Simulation summary

## Sr7GdAg8SiO4(AsO4)7 (Cm)
r2SCAN results
D_calc: 5.47 g/cc
energy above the convex hull of competing phases: 48 meV atom⁻¹
cohesive energy (E_coh): 4.69 eV atom⁻¹

## Cu4In3Ga5 (P4/mbm)
PBEsol results
net magnetic moment μ: 0.00 μ_B/atom

## TaMoBC (Cmcm)
r2SCAN results
formation enthalpy: -0.66 eV atom⁻¹

## Sb2O4(SO4) (P-1)
HSE06 results
volume: 13.1 A^3/atom

## GdBiO3 (R-3)
r2SCAN results
bulk modulus B_0: 75 GPa

## Zn4GaAl5Se12 (P1)
r2SCAN results
net magnetic moment μ: 0.00 μ_B/atom

## Mg3Ga2W4O18 (P321), nonmagnetic calculation
r2SCAN results
formation enthalpy: -2.38 eV atom⁻¹

## MnIr2Au2Al (P4mm)
r2SCAN results
formation enthalpy: -0.39 eV atom⁻¹

## B2 ScCu (Pm-3m)
r2SCAN results
modulus of rigidity: 45 GPa
elastic modulus: 116 GPa

## Bi10MnTe7 (C2/m)
r2SCAN+rVV10 results
theoretical E_gap: 0.00 eV

## CoRuP2 (Pmc2_1)
r2SCAN results
D_calc: 7.39 g/cc
energy above the convex hull of competing phases: 25 meV atom⁻¹
cohesive energy (E_coh): 5.01 eV atom⁻¹
N(E_F): 0.35 per eV per atom

## HfTiCu(10-10) surface (P6_3/mmc)
r2SCAN results
γ_surf: 1.86 J m⁻²